Calculated properties

Q: What does r2SCAN+rVV10 give for LiInSnSe4 (No. 82)?
A: The electrons per atom (filled shells, In 5s) is 1.0, the band centre from the valence band top (filled shells, In 5s) is -5.70 eV, the electrons per atom (filled shells, In 5p) is 1.6, the electrons per atom (filled shells, Sn 5s) is 1.2, the band centre from the valence band top (filled shells, Sn 5s) is -7.56 eV and the electrons per atom (filled shells, Sn 5p) is 2.0.

Q: What does DFT-r2SCAN give for Ba7H12Cl2 (P-6)?
A: The electrons per atom (filled shells, Ba 5p) is 6.0, the band centre from the valence band top (filled shells, Ba 5p) is -11.41 eV, the electrons per atom (filled shells, H 1s) is 1.7, the band centre from the valence band top (filled shells, H 1s) is -0.74 eV, the electrons per atom (filled shells, Cl 3p) is 5.8 and the band centre from the valence band top (filled shells, Cl 3p) is -3.03 eV.

Q: What does DFT-r2SCAN give for ν-dysprosium borate?
A: The electrons per atom (filled shells, Dy 5d) is 1.2, the band centre from the valence band top (filled shells, Dy 5d) is -3.12 eV, the electrons per atom (filled shells, B 2p) is 1.0, the band centre from the valence band top (filled shells, B 2p) is -4.29 eV, the electrons per atom (filled shells, O 2p) is 4.9 and the band centre from the valence band top (filled shells, O 2p) is -2.57 eV.

Task: estimate the r2SCAN+rVV10 result for Na4OAt2 (No. 139).
Answer: electrons per atom (filled shells, O 2p) 5.4, band centre from the valence band top (filled shells, O 2p) -0.21 eV, electrons per atom (filled shells, At 6p) 5.6 and band centre from the valence band top (filled shells, At 6p) -2.17 eV

Q: What does DFT-r2SCAN give for VFeAu (No. 107)?
A: The electrons per atom (filled shells, V 3d) is 3.9, the band centre from the Fermi level (filled shells, V 3d) is -1.85 eV, the electrons per atom (filled shells, Fe 3d) is 6.6, the band centre from the Fermi level (filled shells, Fe 3d) is -3.03 eV, the electrons per atom (filled shells, Au 5d) is 9.6 and the band centre from the Fermi level (filled shells, Au 5d) is -5.19 eV.

Q: What does DFT-r2SCAN give for Ca8Zn4Ge5Si3O28 (No. 1)?
A: The electrons per atom (filled shells, Zn 3d) is 9.9, the band centre from the valence band top (filled shells, Zn 3d) is -3.96 eV, the electrons per atom (filled shells, Ge 4s) is 0.5, the band centre from the valence band top (filled shells, Ge 4s) is -6.93 eV, the electrons per atom (filled shells, Ge 4p) is 1.0 and the band centre from the valence band top (filled shells, Ge 4p) is -3.92 eV.

Q: What does DFT-r2SCAN give for Sr2MgIrO6 (No. 225)?
A: The electrons per atom (filled shells, Ir 5d) is 6.0, the band centre from the valence band top (filled shells, Ir 5d) is -5.49 eV, the electrons per atom (filled shells, O 2p) is 5.1 and the band centre from the valence band top (filled shells, O 2p) is -3.07 eV.

Task: estimate the DFT-r2SCAN result for W12SiB6 (Im-3).
Answer: electrons per atom (filled shells, W 5d) 4.9, band centre from the Fermi level (filled shells, W 5d) -3.04 eV, electrons per atom (filled shells, Si 3p) 2.9, band centre from the Fermi level (filled shells, Si 3p) -4.77 eV, electrons per atom (filled shells, B 2p) 2.6 and band centre from the Fermi level (filled shells, B 2p) -4.78 eV

Q: What does DFT-r2SCAN give for MnNi4Au (No. 216)?
A: The electrons per atom (filled shells, Mn 3d) is 5.6, the band centre from the Fermi level (filled shells, Mn 3d) is -2.83 eV, the electrons per atom (filled shells, Ni 3d) is 8.9, the band centre from the Fermi level (filled shells, Ni 3d) is -1.91 eV, the electrons per atom (filled shells, Au 5d) is 9.7 and the band centre from the Fermi level (filled shells, Au 5d) is -4.96 eV.

Q: What does DFT-r2SCAN give for Sr4CaNb3O12 (No. 229)?
A: The electrons per atom (filled shells, Nb 4d) is 2.7, the band centre from the Fermi level (filled shells, Nb 4d) is -6.72 eV, the electrons per atom (filled shells, O 2p) is 5.1 and the band centre from the Fermi level (filled shells, O 2p) is -5.42 eV.

Task: estimate the DFT-r2SCAN result for RhPd2PtGe2 (No. 26).
Answer: electrons per atom (filled shells, Rh 4d) 8.4, band centre from the Fermi level (filled shells, Rh 4d) -2.33 eV, electrons per atom (filled shells, Pd 4d) 9.3, band centre from the Fermi level (filled shells, Pd 4d) -3.36 eV, electrons per atom (filled shells, Pt 5d) 9.0 and band centre from the Fermi level (filled shells, Pt 5d) -3.98 eV

Q: What does r2SCAN+rVV10 give for LaY2ScS6 (No. 146)?
A: The electrons per atom (filled shells, La 5d) is 1.7, the electrons per atom (filled shells, La 4f) is 0.2, the band centre from the valence band top (filled shells, La 4f) is -1.10 eV, the electrons per atom (filled shells, Y 4d) is 1.7, the electrons per atom (filled shells, Sc 3d) is 1.5 and the electrons per atom (filled shells, S 3p) is 4.8.